Computed values

r²SCAN predicts that cubic zirconium trialuminide has an interband ε2 (3 eV) of 16 and an interband ε2 (5 eV) of 14.

r²SCAN predicts that TaNb₂Mo₅ (I4/mmm) has an interband ε2 (3 eV) of 21 and an interband ε2 (5 eV) of 19.

r²SCAN gives ScTi₂Zn₃ (P4/mmm) an interband ε2 (0.5 eV) of 28, an interband ε2 (0.75 eV) of 27, an interband ε2 (1 eV) of 30, an interband ε2 (1.25 eV) of 28, an interband ε2 (1.5 eV) of 27 and an interband ε2 (2 eV) of 20.

r²SCAN predicts that YNi₂B (P6₂22) has an interband ε2 (3 eV) of 13 and an interband ε2 (5 eV) of 8.4.